Calculated properties

We ran r²SCAN+rVV10 on a molybdenum atom occupying an aluminum lattice site (MoAl) in GaAlSb₂ [P-4m2] (alloy with ordered site occupancies) (remark: this charge state isn't settled) and found that its distance from the Mo atom to its nearest neighbour, Sb (charge 0) is 2.69 Å and its displacement of the Mo atom from the lattice site (charge 0) is 0.12 Å.